Simulation summary

## Ba2Au3In6 (P-62m)
DFT-r2SCAN results
ε_2 at 3 eV excluding the intraband (Drude) term: 12
ε_2 at 5 eV excluding the intraband (Drude) term: 4.6

## CrTeSe (P3m1)
r2SCAN+rVV10 results
ε_2 at 0.5 eV excluding the intraband (Drude) term: 17
ε_2 at 0.75 eV excluding the intraband (Drude) term: 12
ε_2 at 1 eV excluding the intraband (Drude) term: 10
ε_2 at 1.25 eV excluding the intraband (Drude) term: 14
ε_2 at 1.5 eV excluding the intraband (Drude) term: 10
ε_2 at 2 eV excluding the intraband (Drude) term: 6.3